[optB86b-vdW] bilayer of α-In2Se3-type Ga2S3 (fourfold side down) midway between AbBcA BcCaB and AbBcA CaAbC stacking, stacking written from the bottom layer up, anion sites capitalized (remark: not checked against measurements; sensitive to the choice of valence shells): energy relative to AbBcA BcCaB stacking = 17.62 meV per unit cell, interlayer distance between facing atomic planes = 3.213 Å
[r²SCAN+rVV10] bilayer of α-In2Se3-type In2S3 (fourfold side down) midway between AbBcA BcCaB and AbBcA CaAbC stacking, stacking written from the bottom layer up, anion sites capitalized (remark: not checked against measurements; rough, as the gap is nearly or fully closed; a layer's own planes slip at some shifts, so it may keep its form only by symmetry): energy relative to AbBcA BcCaB stacking = 18.33 meV per unit cell, interlayer distance between facing atomic planes = 3.151 Å, electrostatic potential of the top vacuum region relative to the bottom one = -3169.5 mV
[optB86b-vdW] bilayer of α-In2Se3 (fourfold side down) in AbBcA CaAbC stacking, stacking written from the bottom layer up, anion sites capitalized (remark: not checked against measurements; rough, as the gap is nearly or fully closed; a layer's own planes slip at some shifts, so it may keep its form only by symmetry; sensitive to the choice of valence shells): energy relative to AbBcA BcCaB stacking = 12.81 meV per unit cell, interlayer distance between facing atomic planes = 3.047 Å
[rev-vdW-DF2] bilayer of α-In2Se3-type Ga2Se3 (fourfold side down) midway between AbBcA BcCaB and AbBcA CaAbC stacking, stacking written from the bottom layer up, anion sites capitalized (remark: not checked against measurements; rough, as the gap is nearly or fully closed; sensitive to the choice of valence shells): energy relative to AbBcA BcCaB stacking = 21.64 meV per unit cell, interlayer distance between facing atomic planes = 3.285 Å